Task: estimate the HSE03 result for Zr₂AlB₆ (zirconium aluminum boride) [No. 166] (remark: doubtful: it includes the strain energy of another functional's geometry).
Answer: E_mix (ref. ZrB₂ and AlB₂, both P6/mmm) 62.30 meV per atom